DFT results

When trigonal Mg3STe2 (space group P3m1, trigonal) is calculated with PET-OMAD-S+D3(BJ) (machine-learned potential), the modulus of rigidity (Hill average) is 11.75 GPa, the aggregate Young's modulus Y (VRH) is 32.30 GPa, the elastic stiffness c11 is 62.93 GPa, the elastic stiffness c12 is 34.95 GPa, the elastic stiffness c13 is 30.72 GPa and the elastic stiffness c33 is 68.99 GPa.

We ran DFT (PBEsol) on hexagonal RbGaTe2 (space group P6_3/mmc, hexagonal) and found that its modulus of rigidity (Hill average) is 10.73 GPa, its aggregate Young's modulus Y (VRH) is 28.94 GPa, its elastic stiffness c11 is 44.66 GPa, its elastic stiffness c12 is 32.09 GPa, its elastic stiffness c13 is 17.62 GPa and its elastic stiffness c33 is 62.77 GPa.